DFT results

Task: estimate the DFT-PBE result for tetragonal InPb$_{4}$Te$_{5}$ (I4/mmm, #139).
Answer: density of states within about 0.2 eV of the Fermi level 0.159 states/eV per atom